First-principles data

| formula | symmetry | functional | remark | energy of formation [eV per atom] |
|---|---|---|---|---|
| ordered Ba0.5Sr1.5NBr | Pm | DFT-LDA | doubtful: it includes the strain energy of another functional's geometry | -1.59 |